formula, system, method, remark, result
AlH3(NMe3) adsorbed on α-cristobalite SiO2(101) with 4.9 single silanols per nm², "coverage 0.61 per nm², intact", rev-vdW-DF2//r2SCAN+rVV10, the same calculation in r2SCAN+rVV10 missed its lab check, E_ads (negative for stable adsorption) -0.82 eV
SiMe2(NMe2)2 adsorbed on bare α-MoO3(010), "coverage 0.77 per nm², intact", RPBE-D3//r2SCAN+rVV10, "not checked against measurements; the gap nearly closes, so it's sensitive to the cell and method; at best metastable, as a reacted form is lower in r2SCAN+rVV10", E_ads (negative for stable adsorption) -0.97 eV
"Pt(MeCp)Me3 adsorbed on bare Si0.5Ge0.5(100), with buckled dimers (p(2×2))", "coverage 0.82 per nm², intact", r2SCAN+rVV10, "this method missed its lab check; partly dissociated, with a bond stretched by over 18%; one random arrangement of the alloy; at best metastable, as a reacted form is lower in r2SCAN+rVV10", E_ads (negative for stable adsorption) -1.96 eV
H2 on clean Si(100)-p(2×2) with buckled dimers, "coverage 0.85 per nm², intact", HSE06-D3//r2SCAN+rVV10, the same calculation in r2SCAN+rVV10 missed its lab check, E_ads (negative for stable adsorption) -0.10 eV
SiH3(NEt2) adsorbed on bare α-Al2O3(0001), "coverage 0.73 per nm², intact", HSE06-D3//r2SCAN+rVV10, "not checked against measurements; partly dissociated, with a bond stretched by over 18%; at best metastable, as a reacted form is lower in r2SCAN+rVV10", E_ads (negative for stable adsorption) -2.57 eV
Ir(MeCp)(chd) adsorbed on Ir(111) precovered with 5.0 O per nm², "1.61 nm² cell, chd: 1,3-cyclohexadiene", RPBE//rev-vdW-DF2, the same calculation in rev-vdW-DF2 missed its lab check on clean surfaces, "adsorption energy (negative values indicate binding) 0.33 eV; change in adsorbate binding energy from the clean surface (positive = weakened, negative = strengthened) -0.20 eV"
MoCl5 adsorbed on NH-precovered Mo(110) with 5.3 NH per nm², 1.12 nm² cell, rev-vdW-DF2, "this method missed its lab check on clean surfaces; the layer rearranges into a higher form than its reference, and a lower one may exist; an adsorbed state may be short-lived; it may split as it lands", "adsorption energy (negative values indicate binding) -6.00 eV; change in adsorbate binding energy from the clean surface (positive = weakened, negative = strengthened) 0.33 eV"
Cu(acac)2 adsorbed on Al-terminated θ-CuAl2(001), acac: acetylacetonate, RPBE//rev-vdW-DF2, the same calculation in rev-vdW-DF2 missed its lab check; a bond is so stretched that an adsorbate may be little more than its pieces, "adsorption energy (negative values indicate binding) -2.06 eV; reaction energy to form it from solid copper and gaseous CH4, H2O and H2 11.35 eV"
"SiHMe3 adsorbed on hydroxylated hexagonal La2O3(0001), with 10.0 OH per nm²", "coverage 0.83 per nm², intact", rev-vdW-DF2//r2SCAN+rVV10, "not checked against measurements; one of several forms of this termination; the surface is metastable, as it has a lower form", E_ads (negative for stable adsorption) -0.42 eV
"CH3NCH2–MoSi2(110) adsorption system (tetragonal substrate, molybdenum/silicon surface termination)", -, optB88-vdW//rev-vdW-DF2, the same calculation in rev-vdW-DF2 missed its lab check, "adsorption energy (negative values indicate binding) -2.09 eV; formation energy E_f with respect to gaseous CH4, NH3 and H2 0.96 eV"
"PH3 bound to hydroxylated bixbyite-phase In2O3(111), areal density of bridging OH 3.4/nm²", "coverage 0.56 per nm², intact", RPBE-D3//r2SCAN+rVV10, not checked against measurements, E_ads (negative for stable adsorption) -0.49 eV
CH3CH2CH2CH3 adsorbed on the N/Ti-terminated TiN(100) surface, -, rev-vdW-DF2, this method missed its lab check, adsorption energy (negative values indicate binding) -0.43 eV; E_form using CH4 gas and H2 gas as references 1.53 eV